PdZnP4 (Pc) by PET-MAD-S 1.6 (machine-learned potential) → shear modulus (Hill average) 52.54 GPa, Young's modulus (Hill average) 133.4 GPa, Poisson's ratio (Hill average) 0.270, longitudinal speed of sound in a polycrystal 5.887 km/s, transverse speed of sound in a polycrystal 3.306 km/s, elastic Debye temperature 425.8 K
HfNbCN (P4/mmm) by rev-vdW-DF2 → elastic Debye temperature 606.3 K